adsorbed CH2C(CH)CH2 on Ru(0001) was studied in rev-vdW-DF2, where its shortest interfacial C–Ru bond, adsorbate C to surface Ru equals 2.02 Å, its length of the longest C-H bond within the adsorbed species equals 1.14 Å and its d_max(C-C) within the adsorbate equals 1.47 Å.